crystal, system, method, remark, "Ru 3d5/2 BE (vs. EF, one-point calibration to experiment) [eV]", binding energy offset of the ruthenium 3d5/2 photoemission peak from the substrate's own peak [eV]
bare Ru(0001), "surface Ru atom (bonded to H and 9 Ru; level with the adsorbate-free surface's top heavy atom) beside intact adsorbed Pt(MeCp)Me3, coverage 0.99 per nm²", RPBE ΔSCF on r²SCAN+rVV10 geometries, "its lab check passed, but had no case like this; partly dissociated, with a bond stretched by over 18%; at best metastable, as a reacted form is lower", 279.70, -0.30